[r²SCAN-L] tetragonal Rb2LaNb2O7Cl (P4/mmm), N_O (6-fold site), doped with 7.14% nitrogen (remark: doubtful: differences from other cells or methods may come from unequal k-meshes, smearings or other settings): largest spin moment on one atom = 0.570 μB